Calculated properties

bare monoclinic HfO2(-111), recoil ejection of Hf from the surface, kick along the outward normal to the Hf atom, which has 6 Hf-O bonds to the surface and lies 0.91 Å below the highest atom, 1.31 nm² cell at 0 K; r²SCAN molecular dynamics (remark: not checked against measurements); outward kinetic energy left to the HfO2 once it has escaped (estimated after a recoil of 17.38 eV) 0.37 eV; outward kinetic energy left to the HfO2 once it has escaped (estimated after a recoil of 21.65 eV) 3.72 eV; outward kinetic energy left to the HfO2 once it has escaped (estimated after a recoil of 34.77 eV) 13.70 eV